First-principles data

PBE+D3(BJ) gives Li₅OP (space group F4̄3m) an electron effective mass of 0.13 m_e. PBEsol gives ordered Sn₀.₇₅Ge₀.₂₅O₂ (space group Pmmm) (-1.5% biaxial strain in the (001) plane) an electron effective mass of 0.20 m_e. PBE gives 8H-SZn (-2% biaxial strain in the (0001) plane) an electron effective mass of 0.18 m_e. Measurements on unstrained SZn (phase not stated) find an electron mass of 0.28 m_e (at Γ). PBEsol predicts that K₅NaS₃ (space group P6̄2m) has an electron effective mass of 0.30 m_e. PBEsol predicts that Pb5SeTe4 (space group R-3m) (-1.5% uniaxial strain along [11-20]) has an electron effective mass of 0.12 m_e. PBE gives In₂O₆SiZn (space group R3̄) (+3% biaxial strain in the (0001) plane) an electron effective mass of 0.18 m_e. vdW-DF-C09 gives TiSi3O8 (space group C2/m) (on the lattice of GeSi3O8) an electron effective mass of 2.22 m_e. rev-vdW-DF2 gives AsCl₃ (space group R3̄) (at 1 GPa) an electron effective mass of 1.09 m_e. PBE gives ordered Ga₀.₅Al₀.₅N (space group P3m1) (+2% biaxial strain in the (0001) plane, other dimensions held) an electron effective mass of 0.24 m_e. PBEsol predicts that ordered In₀.₅GaAl₀.₅O₃ (space group R3) (-1.5% uniaxial strain along [1-100]) has an electron effective mass of 0.25 m_e. r2SCAN predicts that ordered Ba₀.₅Sr₀.₅ZrO₃ (space group Imm2) (at 4 GPa) has an electron effective mass of 0.66 m_e. vdW-DF-C09 predicts that a freestanding sheet of ClIn₂Sb has an electron effective mass of 0.28 m_e. PBEsol predicts that O₆Pb₂SnTi (space group Fm3̄m) has an electron effective mass of 0.28 m_e. PBE+D3(BJ) predicts that HfSSe (space group C2/m) (remark: doubtful) has an electron effective mass of 0.43 m_e. PBEsol gives AgLi3H8N4 (space group I-4) (+1.5% biaxial strain in the (001) plane) an electron effective mass of 0.51 m_e. rSCAN predicts that ordered Cd₀.₈Zn₀.₂Se (space group I4̄m2) has an electron effective mass of 0.10 m_e. PBEsol predicts that ordered In₀.₅Sc₀.₅N (space group P3m1) (+2% uniaxial strain along [1-100], other dimensions held) has an electron effective mass of 0.19 m_e. PBE gives CdO₈Sc₂Si₂ (space group P3̄c1) an electron effective mass of 0.80 m_e. BLYP gives Mg₂O₃Zn (space group P3̄m1) (-1% biaxial strain in the (0001) plane) an electron effective mass of 0.34 m_e. rev-vdW-DF2 gives a freestanding sheet of ordered GeSe₀.₅Te₀.₅ (+2% uniaxial strain in its plane, at right angles to a shortest lattice vector) an electron effective mass of 0.36 m_e. PBEsol gives a freestanding sheet of ordered In₀.₅Ga₀.₅S an electron effective mass of 0.21 m_e. PBEsol+D3(BJ) predicts that ordered Cd₀.₈Hg₀.₂Se (space group I4̄m2) has an electron effective mass of 0.03 m_e. PBEsol predicts that AgORb (space group I4/mmm) (-1.5% biaxial strain in the (100) plane, other dimensions held) has an electron effective mass of 0.47 m_e. r2SCAN gives C₂SiTi (space group P6₃mc) (-2% biaxial strain in the (0001) plane) an electron effective mass of 0.37 m_e.